r2SCAN run on trigonal CaAs2O6 (P-31m, No. 162), temperature: 300 finished: phonon thermal conductivity κph in the direction where it is highest, from the Boltzmann equation with r2SCAN at 300 K = 21.67 W m-1 K-1, isotropic average of the lattice thermal conductivity tensor at 300 K without isotopic disorder (phonon Boltzmann equation, r2SCAN meta-GGA) = 17.19 W m-1 K-1, 4-phonon to total scattering rate ratio for heat-carrying modes (phonon BTE, r2SCAN, 300 K) = 3.7 %, phonon mean free path at 50% cumulative lattice thermal conductivity at 300 K (BTE, r2SCAN) = 34.6 nm, lattice thermal conductivity along the a axis at 300 K from the Boltzmann transport equation with r2SCAN = 21.67 W m-1 K-1, lattice thermal conductivity along the b axis at 300 K (BTE, r2SCAN) = 21.67 W m-1 K-1
r2SCAN run on monoclinic magnesium cobaltite (P2/m, No. 10) finished: shear modulus μ = 111 GPa, Young's modulus of elasticity = 275 GPa